Simulation summary

1. trigonal Al3AsSb2 (space group P3m1, No. 156), neutral vacancy on the Al sublattice (site 3 of 6), vs. pure elements, 48 atoms/cell: DFT-r2SCAN (remark: doubtful: it includes the strain energy of another functional's geometry) energy of formation 3.1 eV
2. rhombohedral ordered In0.5Ga0.5As0.25P0.75 (space group R3m, No. 160), neutral vacancy on the In sublattice (next to 1 As and 3 P), vs. pure elements, 32 atoms/cell: DFT-PBE energy of formation 3.1 eV
3. orthorhombic WMoC (space group P2_12_12, No. 18), neutral vacancy on the C sublattice (next to 4 Mo and 2 W), vs. pure elements, 24 atoms/cell: r²SCAN+rVV10 energy of formation 0.9 eV
4. Sn3PtSe8 (space group P-3m1), neutral Se vacancy (site 4 of 4), 36-atom cell, from the pure elements: rVV10 energy of formation 1.0 eV
5. MgZnTe2 (space group P3m1), neutral Mg vacancy, 36-atom cell, from the pure elements: PW91 (remark: doubtful: it includes the strain energy of another functional's geometry) energy of formation 3.1 eV
6. KLiTe (space group P4/nmm), neutral Li-on-Te antisite, under +1.5% of biaxial strain in the (001) plane, 24-atom cell, from the pure elements: rSCAN (remark: doubtful: it includes the strain energy of another functional's geometry) energy of formation 5.3 eV
7. W4SeTe7 (space group P3m1), neutral Te vacancy (site 6 of 7), 36-atom cell, from the pure elements: DFT-PBE (remark: doubtful: it includes the strain energy of another functional's geometry) energy of formation 2.6 eV
8. rhombohedral GeBiTe2 (space group R-3m, No. 166), neutral Te on the Ge site, vs. pure elements, 28 atoms/cell: DFT-PBEsol energy of formation 0.3 eV
9. orthorhombic Ga6P5As (space group Pmm2, No. 25), neutral As on the P site (site 2 of 3), vs. pure elements, 24 atoms/cell: MS2 (remark: doubtful: it includes the strain energy of another functional's geometry) energy of formation 0.2 eV
10. trigonal In2GaAl3N6 (space group P3m1, No. 156), neutral Ga on the In site (site 1 of 2), vs. pure elements, 36 atoms/cell: PBE+D3(BJ) (remark: doubtful: it includes the strain energy of another functional's geometry) energy of formation -1.6 eV
11. WMo3Se2Te6 (space group Pmm2), neutral Se vacancy, 24-atom cell, from the pure elements: rev-vdW-DF2 energy of formation 3.3 eV
12. Pd2SbHg (space group Fm-3m), neutral Sb vacancy, 32-atom cell, from the pure elements: DFT (LDA) (remark: doubtful) energy of formation 1.2 eV
13. rhombohedral SrCu4As2 (space group R-3m, No. 166), neutral vacancy on the Sr sublattice, vs. pure elements, 28 atoms/cell: DFT-r2SCAN energy of formation 2.9 eV
14. monoclinic MoSTe (space group Cm, No. 8), neutral vacancy on the S sublattice (site 2 of 3), vs. pure elements, 27 atoms/cell: r²SCAN+rVV10 energy of formation 3.3 eV
15. orthorhombic TaMo2ReS8 (space group Pmm2, No. 25), neutral Ta on the Mo site (site 2 of 2), vs. pure elements, 24 atoms/cell: optB88-vdW energy of formation -0.7 eV
16. trigonal ordered NbSe1.75Te0.25 (space group P3m1, No. 156), neutral vacancy on the Se sublattice (site 5 of 7), vs. pure elements, 36 atoms/cell: PBE+D3(BJ) energy of formation 2.8 eV
17. monoclinic GaB5As6 (space group Cm, No. 8), neutral Ga on the B site (site 4 of 5), vs. pure elements, 36 atoms/cell: DFT-PBE energy of formation 0.5 eV
18. tetragonal ordered HfGe0.5Si0.5O4 (space group I-4, No. 82), neutral vacancy on the O sublattice (next to 1 Ge), vs. pure elements, 24 atoms/cell: revTPSS (remark: doubtful: it includes the strain energy of another functional's geometry) energy of formation 3.7 eV
19. ScInGa2O6 (space group R3), neutral Ga vacancy (site 2 of 2), 40-atom cell, from the pure elements: SCAN (remark: doubtful: it includes the strain energy of another functional's geometry) energy of formation 9.2 eV
20. Al2CTe (space group R3m), neutral Te interstitial, 28-atom cell, from the pure elements: DFT (LDA) (remark: doubtful: it includes the strain energy of another functional's geometry) energy of formation 0.8 eV
21. rhombohedral MgInAlO4 (space group R3m, No. 160), neutral vacancy on the Mg sublattice, vs. pure elements, 28 atoms/cell: DFT-PBEsol energy of formation 9.1 eV
22. orthorhombic Sc2InN3 (space group Immm, No. 71), neutral Sc on the In site, vs. pure elements, 30 atoms/cell: DFT-PBE energy of formation -4.7 eV
23. CsCl-type LiHg (space group Pm-3m, No. 221), neutral H at an interstitial site, Li-rich environment, 32 atoms per supercell: PET-OMAD-S (machine-learned potential) energy of formation 0.4 eV
24. triclinic ordered Ge0.125Si0.875 (space group P1, No. 1), neutral Ge on the Si site (site 3 of 7), Ge-rich environment, 32 atoms per supercell: DFT-PBEsol energy of formation 0.1 eV